Calculations on the reaction SiHCl3(g) → SiHCl2* + Cl* (dissociative adsorption; the two halves go to the two atoms of one dimer) at whichever two nearby dimer atoms give the lowest path (bare Si and bare Si) on clean Si(001)-2×1 (2.36 nm² cell) with transition-state theory on RPBE//r2SCAN+rVV10 (remark: r2SCAN+rVV10 missed its lab check on barriers; a barrierless path may exist) yield a log10 of the rate in s⁻¹ per unoccupied site for gas-phase reactant at 1 Torr crossing the barrier at 400 °C of -2.5, a log10 of the rate in s⁻¹ per unoccupied site for gas-phase reactant at 1 Torr crossing the barrier at 600 °C of -1.6, a log10 of the rate in s⁻¹ per unoccupied site for gas-phase reactant at 1 Torr crossing the barrier at 800 °C of -1.0 and a log10 of the rate in s⁻¹ per unoccupied site for gas-phase reactant at 1 Torr crossing the barrier at 1000 °C of -0.6.